DFT results

[HSE06] gamma-CsPbI3 (Pnma), (010) surface, 9.5 Å film: surface energy = 0.1 J/m2
[LDA] GaLaRh (P4/nmm), (100) face, 10.7 Å thick layer (remark: doubtful: it includes the strain energy of another functional's geometry): surface energy = 1.2 J/m2
[r²SCAN] Ag2CuO4P (P1), neutral Cu vacancy (V_{Cu}), relative to the pure elements, supercell of 32 atoms: defect formation energy = 0.7 eV
[vdW-DF2] ordered Sc1.5Al0.5N (P6_3/mmc), As substitutional on N (As_{N}), 1/16 substitution: density of states within about 0.4 eV of the Fermi level = 0.375 states/eV per atom
[r²SCAN] Pb3S4Sn (Pmm2), neutral antisite Pb on the S sublattice (Pb_{S}) (site 2 of 3), relative to the pure elements, supercell of 32 atoms (remark: doubtful): defect formation energy = 2.6 eV
[r2SCAN+rVV10] Zr6FeAs2 (P-62m): density of states within about 0.4 eV of the Fermi level = 0.863 states/eV per atom
[HSE06] Ag2GaPdY4 (R-3m), In substitutional on Ga (In_{Ga}), 1/4 substitution: density of states within about 0.4 eV of the Fermi level = 0.526 states/eV per atom
[MGGAC] O5Sc2Sr3Te (P4/mmm), P substitutional on O (P_{O}) (4-fold site), doped with 5% phosphorus: net spin moment of the cell = 1.006 μB, largest spin moment on one atom = 0.226 μB
[r2SCAN+D3(BJ)] AsF5ORb2 (I4mm), (100) face, 11.8 Å thick layer: electron affinity = 2.4 eV
[r²SCAN] Al4Co3Pt (P4/mmm), Si substitutional on Al (Si_{Al}), 1/16 substitution: density of states within about 0.4 eV of the Fermi level = 0.448 states/eV per atom
[SOGGA] Ni6AgS8 (R-3), neutral S vacancy (next to 1 Ag and 3 Ni), 30-atom cell: density of states within about 0.4 eV of the Fermi level = 0.606 states/eV per atom
[HSE06] VPd, (001) film, about 12 Å thick: density of states within about 0.2 eV of the Fermi level = 0.997 states/eV per atom